An O atom (bonded to 2 Ga and 1 Zn; 3.25 Å from the defect) at an O vacancy holding one H (charge -1; as H on metal; the missing O was bonded to 1 In, 1 Ga and 1 Zn; nearest metals Zn at 1.5 Å, Ga at 2.0 Å, In at 2.8 Å, In at 3.2 Å and Ga at 3.3 Å) in a-InGaZnO4 (cooling rate 270 K/ps) was studied in HSE06 on r²SCAN geometries (remark: such values missed their lab check; a learned potential made the glass; it may ionize in a larger cell; metals trap two of the electrons, and in HSE06 such forms are almost never as stable as charge +1), where its quadrupole coupling C_Q of ¹⁷O equals 5.59 MHz.